h-BN in P63/mmc, Al on B's site next to B on N's site, at the measured lattice, charge +2, atom: B with 3 N at 1.53 to 1.67 Å and 1 Al at 2.11 Å, part of the defect by r2SCAN ΔSCF (remark: such values missed their lab check, which had only other elements) → ΔEB(B 1s) relative to the perfect crystal 2.08 eV, initial-state B 1s binding-energy shift with respect to the pristine crystal 3.45 eV, final-state term of the B 1s CLS (referenced to the defect-free bulk) -1.37 eV